Calculated properties

Within r²SCAN, YbCd (Pm-3m) is found to have a shear modulus of 23.6 GPa, a Young's modulus of 59.9 GPa, a Poisson ratio of 0.27, a density of 9.04 g/cm³, a hydrostatic bulk modulus of 43.7 GPa and a universal anisotropy index of 2.1.

Ca₂Fe₂Ge₂C (C2/m) was studied in r²SCAN, where its shear modulus equals 53.2 GPa, its Young's modulus equals 129 GPa, its Poisson ratio equals 0.21, its density equals 4.83 g/cm³, its hydrostatic bulk modulus equals 74.3 GPa and its universal anisotropy index equals 0.28.

Ba₂Pd₆GeAs (R3̄m) was studied in r²SCAN, where its shear modulus equals 24.1 GPa, its Young's modulus equals 66.5 GPa, its Poisson ratio equals 0.38, its density equals 8.09 g/cm³, its hydrostatic bulk modulus equals 91.5 GPa and its universal anisotropy index equals 1.2.

Within r²SCAN+rVV10, La6Ge2Te3Se (C2/m) is found to have a shear modulus of 34.5 GPa, a Young's modulus of 87.3 GPa, a Poisson ratio of 0.26, a density of 6.24 g/cm³, a hydrostatic bulk modulus of 61.6 GPa and a universal anisotropy index of 1.7.

C2H6N8O5 (P-1) was studied in r²SCAN+rVV10, where its shear modulus equals 7.0 GPa, its Young's modulus equals 18.9 GPa, its Poisson ratio equals 0.34, its density equals 1.91 g/cm³, its hydrostatic bulk modulus equals 17.1 GPa and its universal anisotropy index equals 5.7.

Within r²SCAN, SrCaPd₄In₂ (P6̄m2) is found to have a shear modulus of 28.4 GPa, a Young's modulus of 72.7 GPa, a Poisson ratio of 0.28, a density of 7.36 g/cm³, a hydrostatic bulk modulus of 49.2 GPa and a universal anisotropy index of 0.60.

Ca2MgRh4As3 (P-4m2) was studied in r²SCAN, where its shear modulus equals 40.4 GPa, its Young's modulus equals 109 GPa, its Poisson ratio equals 0.35, its density equals 6.90 g/cm³, its hydrostatic bulk modulus equals 121 GPa and its universal anisotropy index equals 0.50.

Within r²SCAN+rVV10, C₁₆H₁₈N₄Na₂O₁₂V₂ (P1̄) is found to have a shear modulus of 7.7 GPa, a Young's modulus of 20.1 GPa, a Poisson ratio of 0.31, a density of 1.88 g/cm³, a hydrostatic bulk modulus of 16.2 GPa and a universal anisotropy index of 5.1.

Within r²SCAN, TaRh₅Ga₄ (P4/mmm) is found to have a shear modulus of 94.6 GPa, a Young's modulus of 249 GPa, a Poisson ratio of 0.32, a density of 11.6 g/cm³, a hydrostatic bulk modulus of 224 GPa and a universal anisotropy index of 0.07.

As measured, Na4CoO4 (P-1) has a density of 2.87 g/cm³ (triclinic, directly measured, not X-ray density). Na4CoO4 (P-1) was studied in r²SCAN+U, where its shear modulus equals 27.9 GPa, its Young's modulus equals 72.0 GPa, its Poisson ratio equals 0.29, its density equals 2.94 g/cm³, its hydrostatic bulk modulus equals 56.8 GPa and its universal anisotropy index equals 0.47.

Within r²SCAN+rVV10, SbSe (Imm2) is found to have a shear modulus of 12.8 GPa, a Young's modulus of 33.1 GPa, a Poisson ratio of 0.30, a density of 5.67 g/cm³, a hydrostatic bulk modulus of 23.5 GPa and a universal anisotropy index of 13.

In the lab, Y2WO6 (P21/m) shows a density of 6630 kg/m³. monoclinic yttrium oxytungstate was studied in r²SCAN, where its shear modulus equals 79.4 GPa, its Young's modulus equals 205 GPa, its Poisson ratio equals 0.29, its density equals 6.79 g/cm³, its hydrostatic bulk modulus equals 163 GPa and its universal anisotropy index equals 0.18.

Within r²SCAN+rVV10, BaPdCl₄ (Pbcn) is found to have a shear modulus of 11.4 GPa, a Young's modulus of 30.3 GPa, a Poisson ratio of 0.33, a density of 4.02 g/cm³, a hydrostatic bulk modulus of 29.0 GPa and a universal anisotropy index of 0.63.

HfTi₃CN₃ (Pm3̄m) was studied in r²SCAN, where its shear modulus equals 200 GPa, its Young's modulus equals 485 GPa, its Poisson ratio equals 0.21, its density equals 7.62 g/cm³, its hydrostatic bulk modulus equals 283 GPa and its universal anisotropy index equals 0.09.

Within r²SCAN, NiPtZn₂ (P4/mmm) is found to have a shear modulus of 69.6 GPa, a Young's modulus of 185 GPa, a Poisson ratio of 0.33, a density of 12.3 g/cm³, a hydrostatic bulk modulus of 182 GPa and a universal anisotropy index of 1.1.

Within r²SCAN, KYb(CO3)2 (C2/c) is found to have a shear modulus of 27.5 GPa, a Young's modulus of 72.1 GPa, a Poisson ratio of 0.31, a density of 4.35 g/cm³, a hydrostatic bulk modulus of 59.6 GPa and a universal anisotropy index of 3.6.

Zr₆MoZn₅ (Cmmm) was studied in r²SCAN, where its shear modulus equals 45.1 GPa, its Young's modulus equals 120 GPa, its Poisson ratio equals 0.33, its density equals 7.27 g/cm³, its hydrostatic bulk modulus equals 119 GPa and its universal anisotropy index equals 1.1.

Gd₂Cu₂In (P4/mbm) was studied in r²SCAN, where its shear modulus equals 37.2 GPa, its Young's modulus equals 95.8 GPa, its Poisson ratio equals 0.29, its density equals 8.56 g/cm³, its hydrostatic bulk modulus equals 74.9 GPa and its universal anisotropy index equals 0.57.

LaTiNi2Ge2 (P-3m1) was studied in r²SCAN, where its shear modulus equals 62.7 GPa, its Young's modulus equals 160 GPa, its Poisson ratio equals 0.28, its density equals 7.18 g/cm³, its hydrostatic bulk modulus equals 119 GPa and its universal anisotropy index equals 0.55.

CoCuSn₄ (P4/mmm) was studied in r²SCAN, where its shear modulus equals 35.7 GPa, its Young's modulus equals 93.0 GPa, its Poisson ratio equals 0.30, its density equals 8.00 g/cm³, its hydrostatic bulk modulus equals 78.5 GPa and its universal anisotropy index equals 0.19.

Zn₂Mn₂Nb₂O₉ (P3̄c1) was studied in r²SCAN+U, where its shear modulus equals 52.0 GPa, its Young's modulus equals 140 GPa, its Poisson ratio equals 0.34, its density equals 5.55 g/cm³, its hydrostatic bulk modulus equals 149 GPa and its universal anisotropy index equals 0.69.

Within r²SCAN+rVV10, SbNS (P2₁/c) is found to have a shear modulus of 4.2 GPa, a Young's modulus of 10.6 GPa, a Poisson ratio of 0.28, a density of 3.06 g/cm³, a hydrostatic bulk modulus of 6.4 GPa and a universal anisotropy index of 11.

SrNi₂ (C2/m) was studied in r²SCAN, where its shear modulus equals 26.6 GPa, its Young's modulus equals 70.5 GPa, its Poisson ratio equals 0.33, its density equals 5.88 g/cm³, its hydrostatic bulk modulus equals 66.6 GPa and its universal anisotropy index equals 2.1.

Within r²SCAN, Li₂MgIr (P4̄3m) is found to have a shear modulus of 30.6 GPa, a Young's modulus of 79.5 GPa, a Poisson ratio of 0.30, a density of 6.58 g/cm³, a hydrostatic bulk modulus of 66.4 GPa and a universal anisotropy index of 3.0.

Within r²SCAN, CoPt9Zn2 (P4/mmm) is found to have a shear modulus of 83.1 GPa, a Young's modulus of 223 GPa, a Poisson ratio of 0.35, a density of 18.4 g/cm³, a hydrostatic bulk modulus of 241 GPa and a universal anisotropy index of 0.41.

ordered Zr₀.₁₂₅Ti₀.₈₇₅N (Fm3̄m) was studied in r²SCAN, where its shear modulus equals 189 GPa, its Young's modulus equals 465 GPa, its Poisson ratio equals 0.23, its density equals 5.68 g/cm³, its hydrostatic bulk modulus equals 290 GPa and its universal anisotropy index equals 0.13.

Sr₂WN₃ (P1̄) was studied in r²SCAN, where its shear modulus equals 39.6 GPa, its Young's modulus equals 103 GPa, its Poisson ratio equals 0.30, its density equals 6.42 g/cm³, its hydrostatic bulk modulus equals 86.3 GPa and its universal anisotropy index equals 0.56.

Ca₅Pd₂Bi (I4/mcm) was studied in r²SCAN, where its shear modulus equals 18.0 GPa, its Young's modulus equals 46.5 GPa, its Poisson ratio equals 0.29, its density equals 4.52 g/cm³, its hydrostatic bulk modulus equals 36.9 GPa and its universal anisotropy index equals 0.49.

As measured, Mg2SnO4 (spinel, Fd-3m) has a density of 4.864 g/cm³ (X-ray density). inverse spinel magnesium orthostannate (Imma) was studied in r²SCAN, where its shear modulus equals 74.9 GPa, its Young's modulus equals 192 GPa, its Poisson ratio equals 0.28, its density equals 4.76 g/cm³, its hydrostatic bulk modulus equals 146 GPa and its universal anisotropy index equals 0.59.

La₂PdSi₃ (P6/mmm) was studied in r²SCAN, where its shear modulus equals 61.7 GPa, its Young's modulus equals 152 GPa, its Poisson ratio equals 0.23, its density equals 5.88 g/cm³, its hydrostatic bulk modulus equals 94.0 GPa and its universal anisotropy index equals 0.14.

Within r²SCAN+U+rVV10, (VO)2F4·3H2O (C2/c) is found to have a shear modulus of 22.0 GPa, a Young's modulus of 55.4 GPa, a Poisson ratio of 0.26, a density of 2.80 g/cm³, a hydrostatic bulk modulus of 36.2 GPa and a universal anisotropy index of 0.49.

When Mg2P2O7 (monoclinic, P21/c) is measured, the density is 3.06 g/cm³. β-magnesium diphosphate (C2/m) was studied in r²SCAN, where its shear modulus equals 70.3 GPa, its Young's modulus equals 179 GPa, its Poisson ratio equals 0.27, its density equals 3.15 g/cm³, its hydrostatic bulk modulus equals 128 GPa and its universal anisotropy index equals 0.74.